{"compound": "rhombohedral Li₇TaO₆", "space_group": "R3", "system": "+2.4% biaxial strain in the (0001) plane", "method": "HSE06 hybrid DFT", "calculated smallest valence-to-conduction band gap at the same k-point [eV]": 5.832}
{"compound": "orthorhombic HgBe₃S₂Se₂", "space_group": "Pmm2", "method": "r2SCAN meta-GGA", "calculated smallest valence-to-conduction band gap at the same k-point [eV]": 1.880}
{"compound": "monoclinic SrMg₃SnN₄", "space_group": "Cm", "system": "+2.25% biaxial strain in the (001) plane, other dimensions held", "method": "evGW@r2SCAN", "calculated smallest valence-to-conduction band gap at the same k-point [eV]": 2.352}
{"compound": "rhombohedral ordered Ga₀.₂Al₀.₈Sb₀.₆As₀.₄", "space_group": "R3m", "method": "HSE06 hybrid DFT", "calculated smallest valence-to-conduction band gap at the same k-point [eV]": 0.607, "hole eff. mass (directional harmonic avg.) [m0]": 0.213}
{"compound": "orthorhombic ordered Sn₀.₅Si₀.₅O₂", "space_group": "Cmmm", "method": "r2SCANh", "calculated smallest valence-to-conduction band gap at the same k-point [eV]": 3.936}
{"compound": "cubic ordered VCoSi₀.₂₅Ge₀.₇₅", "space_group": "P4̄3m", "system": "at 4 GPa", "method": "evGW0@PBEsol", "calculated smallest valence-to-conduction band gap at the same k-point [eV]": 1.379}
{"compound": "alpha-silver gallium oxide", "space_group": "R3̄m", "system": "-3% biaxial strain in the (0001) plane, other dimensions held", "method": "HSE06 hybrid DFT", "calculated smallest valence-to-conduction band gap at the same k-point [eV]": 3.532, "experiment": "unstrained AgGaO2 (β, cristobalite structure, Pna21): band gap = 2.18 eV"}
{"compound": "2H-YCuO2", "space_group": "P63/mmc", "system": "+1.6% biaxial strain in the (10-10) plane", "method": "PBE0", "calculated smallest valence-to-conduction band gap at the same k-point [eV]": 4.880}
{"compound": "AgNCO", "space_group": "Cmcm", "system": "-0.8% biaxial strain in the (010) plane", "method": "RS-DDH", "calculated smallest valence-to-conduction band gap at the same k-point [eV]": 4.242}
{"compound": "CsRb3TeHI", "space_group": "Imm2", "system": "+4.5% shear strain between [100] and [010]", "method": "DD-PBE0", "calculated smallest valence-to-conduction band gap at the same k-point [eV]": 3.897}
{"compound": "rhombohedral Pb₃SnSe₄", "space_group": "R3̄m", "method": "GW (G0W0@r2SCAN)", "calculated smallest valence-to-conduction band gap at the same k-point [eV]": 0.433}
{"compound": "Cu2HgSiSTe2Se", "space_group": "Cm", "system": "+3.6% shear strain between [001] and [010]", "method": "HISS", "calculated smallest valence-to-conduction band gap at the same k-point [eV]": 1.333, "strain-induced change in total energy [meV atom⁻¹]": 2.903, "stress in shear [GPa]": 1.057}